Q: What does r2SCAN+rVV10 give for ScNbCo₂Sb₂ (Pmn2₁)?
A: The electron effective mass m* is 1.42 mₑ.

Q: What does rVV10 give for an ultrathin sheet of SnSSe (C2/c) (1 layer) (remark: doubtful)?
A: The electron effective mass m* is 0.37 mₑ.

Q: What does r2SCAN give for BaSI (C2/m) (remark: doubtful)?
A: The electron effective mass m* is 0.75 mₑ.

Task: estimate the LDA result for Li8TeS3 (Pm-3m).
Answer: electron effective mass m* 0.39 mₑ

Task: estimate the HSE03 result for an ultrathin sheet of ZrBrCl (P2₁/m) (2 layers) (remark: doubtful).
Answer: electron effective mass m* 0.51 mₑ

Task: estimate the rVV10 result for LuSbI6 (C2).
Answer: electron effective mass m* 0.82 mₑ

Q: What does r2SCAN give for ordered PbS₀.₅Se₀.₂₅Te₀.₂₅ (C2/m) (remark: doubtful)?
A: The electron effective mass m* is 0.16 mₑ.

Q: What does r2SCAN+rVV10 give for Sn2SeSC2N2F2 (Pmn21)?
A: The electron effective mass m* is 0.93 mₑ.

Task: estimate the BEEF-vdW result for spinel manganese gallate (remark: not the ground state).
Answer: electron effective mass m* 0.19 mₑ

Q: What does r2SCAN give for ordered Sn₀.₂₅Ge₀.₅Si₀.₂₅Se₂ (P2)?
A: The electron effective mass m* is 0.80 mₑ.

Q: What does PBEsol give for Rb₂PdH₄ (I4/mmm)?
A: The electron effective mass m* is 0.83 mₑ.

Task: estimate the HSE06 result for ordered MoS₀.₅Te₀.₂₅Se₁.₂₅ (Pm).
Answer: electron effective mass m* 0.71 mₑ

Q: What does PBEsol give for ordered ZnGeP₁.₅Sb₀.₅ (C2) (remark: doubtful)?
A: The electron effective mass m* is 0.09 mₑ.

Q: What does r2SCAN give for ScGa2AlN4 (Ama2)?
A: The electron effective mass m* is 0.46 mₑ.

Task: estimate the vdW-DF2 result for ordered Cd₀.₂Zn₀.₈Se₀.₄Te₀.₆ (Cm).
Answer: electron effective mass m* 0.06 mₑ

Q: What does LDA give for MgTl₂SiTe₄ (I-42m) (remark: doubtful: the gap is so narrow that the bands may be inverted)?
A: The electron effective mass m* is 0.27 mₑ.